TiCoAs in Pnma, (010) surface, 7.3 Å film; r²SCAN; surface energy: 2.23 J/m2